r2SCAN on r2SCAN+rVV10 geometries gives a surface Hf atom (bonded to 6 O, and to N of the adsorbate; 1.1 Å below the adsorbate-free surface's top heavy atom) beside intact adsorbed SiMe2(NMe2)2 on bare, unpassivated (-111) surface of the monoclinic polymorph of HfO2 (areal coverage of 0.76 per square nanometer) (remark: at best metastable, as a reacted form is lower) a Bader charge of Hf (ground state) of 2.64 e and a Bader charge of Hf (with the core hole, counting its charge) of 2.75 e.